DFT results

Zr2TcOs in Fm-3m was studied in r2SCAN, where its ΔE_f equals -0.56 eV/atom.

NaBi5Ta4O18 in Cm was studied in HSE06, where its calculated smallest valence-to-conduction band separation at the same k-point equals 4.31 eV.

Within r2SCAN+rVV10, KZnSb in P4/nmm is found to have a modulus of rigidity (G) of 14 GPa and a Young's modulus of 36 GPa.

Si3As4 in P-43m was studied in r2SCAN+rVV10, where its conduction-band density of states effective mass equals 0.61 m_0, its hole density-of-states effective mass equals 2.51 m_0, its minimum CB to CB+1 separation ΔE_min around the CBM equals 0.00 eV, its lightest principal electron mass equals 0.36 m_0, its effective electron mass m_n* in the direction of largest mass equals 0.36 m_0 and its splitting between the spin-up and spin-down conduction band minima equals 0.00 eV.

Na on Ca's site in Ca3GeH2 in Cmcm was studied in the study of a defect (r2SCAN, against HSE06's band edges, with one trapped carrier's self-interaction removed), where its energy of formation of the defect with the Fermi energy at the gap centre, in the growth limit that favours it equals 0.48 eV.

Within DD-RSH-CAM with spin-orbit coupling, TlBS2 in R-3m is found to have a calculated VBM–CBM gap of 2.54 eV.

Within HSEsol, CaPb7Al16Te32 in I422 is found to have a ΔE_f of -0.58 eV/atom.

La4InTe3 in I4/mmm was studied in r2SCAN+rVV10, where its volume per atom equals 34.2 Å3/atom.

Within r2SCAN+rVV10, for its lowest face, Ca2Bi in I4/mmm is found to have a surface energy of 0.58 J/m^2 and an ionization potential of the surface of 2.80 eV.

Fe10AlB3 in Fm-3m was studied in r2SCAN, where its lowest energy change on exchanging the positions of two dissimilar atoms equals 0.56 eV.

Within optB86b-vdW, Ga8P8TeSe31 in P1 is found to have a mass density of 4.22 g cm⁻³ and a ΔE vs. competing phases of 28 meV atom⁻¹.

Within r2SCAN+U, Sr4Ca3Co4Sn(PO4)8 in P1 is found to have a calculated VBM–CBM gap of 2.87 eV.